Calculated properties

formula & functional & dipole moment [D] \\
\hline
gaseous NbCp(CO)3 & ωB97X-D3(BJ) & 3.95 \\